Within r2SCAN+rVV10, tetragonal cesium mercury bromide (Cs₄HgBr₃) in P4/mmm, #123 is found to have a magnetic moment of 0.00 μB/atom. Within DD-r2SCANH with spin-orbit coupling, monoclinic magnesium indium tin nitride (MgIn₂SnN₄) in Pc, #7 is found to have a calculated band gap of 1.76 eV. Within hybrid DFT (HSE06), tetragonal Cu₂InBS₄ in I4̄, #82 is found to have a volume of 17.7 Å³/atom. orthorhombic RbK₂NaMg₆Sn₂O₁₂ in Cmcm, #63 was studied in hybrid DFT (HSE06), where its calculated band gap equals 5.11 eV. Within DFT (r2SCAN), zircon-type AmSiO₄ (remark: the magnetic order is undecided) is found to have a magnetic moment of 0.83 μB/atom. cubic cadmium manganese telluride (CdMn₃Te₄) in P4̄3m, #215 was studied in r2SCAN+rVV10, where its bulk modulus equals 42 GPa. Within vdW-DF-cx, rhombohedral barium nitride (Ba₂N) in R3̄m, #166 is found to have a magnetic moment of 0.00 μB/atom. tetragonal NiCu₂Zn₂ intermetallic in I4/mmm, #139 was studied in DFT (r2SCAN), where its formation energy equals -0.14 eV/atom.